{"compound": "Sn3Cd4SeTe6", "space_group": "C2/m", "method": "PBEsol", "formation energy [eV/atom]": -0.30}
{"compound": "Ca3YNP2", "space_group": "Immm", "method": "PBEsol", "formation energy [eV/atom]": -1.29}
{"compound": "BaCd2Al", "space_group": "Cmcm", "method": "BEEF-vdW", "formation energy [eV/atom]": -0.22}
{"compound": "Pt5Cu3", "space_group": "Cmmm", "method": "r2SCAN", "formation energy [eV/atom]": -0.14}